Computed values

Formula; Case; Functional; Remark; ΔEf at the gate-electrode Fermi level, F2 and N2 molecules as references [eV]
F_N in the TiN(001)/m-HfO2(010)/TiN(001) stack; electrode termination layer at interface 1, number of Ti neighbours = 5, sheet density 9.4×10¹³/cm²; LAK; "one site in one model; not checked against measurements"; -1.41